Computed values

Crystal & Symmetry & Theory & Remark & B/G & Longitudinal sound velocity vL [km/s] & Transverse acoustic velocity [km/s] & Mean sound velocity vm [km/s] & Debye temperature TD [K] & κ_min [W m-1 K-1] \\
\hline
NbCrSe4S & No. 11 & r2SCAN+rVV10 & metallic, and in good metals electrons carry most of the heat & 1.76 & 3.65 & 2.08 & 2.31 & 249 & 0.57 \\